Computed values

Crystal	Space group	Functional	Result
ScZr3Sb2	I4mm	DFT (r2SCAN)	ρλ figure of merit along the worst transport axis 25.3 ×10⁻¹⁶ Ω m²
K2Cd2Te2Se	C2/m	r²SCAN+rVV10	electron density-of-states effective mass 0.30 mₑ; effective density of states at the conduction band edge at 300 K 4.1e+18 cm⁻³; energy of the next conduction band above the lowest one 0.87 eV; m_h 0.96 mₑ; hole density-of-states effective mass 2.7 mₑ; effective density of states for holes at T = 300 K 1.1e+20 cm⁻³